Calculated properties

We ran HSE06 ΔSCF on r2SCAN geometries on an In atom (neighbours O at 2.11, 2.13, 2.14, 2.19 and 2.24 Å; H at 1.92 Å; nearest metal In at 3.07 Å; 1.92 Å from the defect) at interstitial H (charge -1; as H on metal; nearest metals In at 1.9 Å, In at 1.9 Å, In at 2.1 Å, In at 3.0 Å and In at 3.2 Å) in amorphous In-Zn mixed oxide with a molar In-to-Zn ratio of 5:1 (remark: not checked against measurements; a learned potential made the glass; usually not the lowest form at this charge; without the cell's charged background, about 0.2 eV higher per unit of positive charge) and found that its In 3d core-level binding energy shift relative to the In average in the defect-free film is -0.24 eV.
We ran PBEsol on a rocksalt (RS) Al₀.₆₇Sc₀.₃₃N supercell with substitutional doping of 2.08 Mg per 100 cations and 2.08 O per 100 anions (stress-free, one quasi-random Al31Sc16MgN47O cell) (remark: the same calculation in r2SCAN+rVV10 missed its lab check) and found that its ΔE vs. wurtzite (B4) is 22.2 meV per formula unit.